amorphous oxide of Ga and Zn in the atomic ratio 1:1, Zn atom (bonded to 4 O at 1.85 to 2.10 Å), undefected host, quenched structure no. 3 by LAK on r2SCAN geometries (remark: such values missed their lab check; a learned potential made the glass) → ⁶⁷Zn C_Q 28.8 MHz
amorphous In-Ga-Zn oxide (In:Ga:Zn = 1:4:1), Zn atom (bonded to 4 O; 3.66 Å from the defect) at interstitial H (charge -1; as H on metal; nearest metals Ga at 1.7 Å, Zn at 1.9 Å, Zn at 2.6 Å, Ga at 3.1 Å and Ga at 3.3 Å) by HSE06 on r2SCAN geometries (remark: such values missed their lab check; a learned potential made the glass; usually not the lowest form at this charge) → ⁶⁷Zn C_Q 21.7 MHz